First-principles data

Q: What does HSE06 give for antisite Si on the Be sublattice in tetragonal ordered BeGe0.5Si0.5As2 in #82 (crystallographic site 2a located at 0, 0, 0) (remark: further charges may be stable)?
A: The (2+/+) double donor level above the valence band is 1.13 eV, the (2+/+) double donor level below the conduction band is 0.13 eV, the (+/0) donor level above the valence band is 1.22 eV and the (+/0) donor level below the conduction band is 0.03 eV.

Task: estimate the HSE06 result for an Al substitutional on Zr complexed with a N substitutional on O in monoclinic ZrO2 (remark: the host may rearrange around Al_Zr–N_O(0)).
Answer: (2+/0) transition level above the valence band 2.43 eV, (2+/0) transition level below the conduction band 2.78 eV, (0/2-) transition level above the valence band 2.53 eV and (0/2-) transition level below the conduction band 2.68 eV

Q: What does HSE06 give for C on B's site next to Si on B's site in BN in F-43m (remark: at or just beyond a band edge in HSE06)?
A: The (0/-) acceptor level above the valence band is 5.82 eV and the (0/-) acceptor level below the conduction band is -0.02 eV.

Q: What does DD-RSH-CAM give for antisite F on the O sublattice in krieselite (Al2GeO4F2) (Wyckoff 4c, x = 0.03, y = 0.25, z = 0.28)?
A: The (+/0) donor level above the valence band is 6.81 eV, the (+/0) donor level below the conduction band is 2.31 eV, the (0/-) acceptor level above the valence band is 7.22 eV and the (0/-) acceptor level below the conduction band is 1.91 eV.

Q: What does DD-RSH-CAM give for H at an interstitial site in monoclinic CdCa9O10 in #12?
A: The (+/-) transition level above the valence band is 4.81 eV and the (+/-) transition level below the conduction band is 1.69 eV.

Task: estimate the r²SCAN with HSE06 band edges result for Cl on S's site in SrS2 in I4/mcm (remark: further charges may be stable).
Answer: (0/-) acceptor level above the valence band 0.94 eV and (0/-) acceptor level below the conduction band 1.41 eV

Q: What does HSE06 give for a N substitutional on Te in rhombohedral ordered Mg0.5Cd0.5Te0.5Se0.5 in #160?
A: The (0/-) acceptor level above the valence band is 0.11 eV and the (0/-) acceptor level below the conduction band is 1.72 eV.

Task: estimate the r²SCAN with HSE06 band edges result for a Na substitutional on In in bixbyite In2O3 in #206 (crystallographic site 24d, x/a = 0.28, y/b = 0, z/c = 0.25) (remark: further charges may be stable).
Answer: (0/-) acceptor level above the valence band 1.39 eV, (0/-) acceptor level below the conduction band 1.20 eV, (-/2-) double acceptor level above the valence band 1.58 eV and (-/2-) double acceptor level below the conduction band 1.01 eV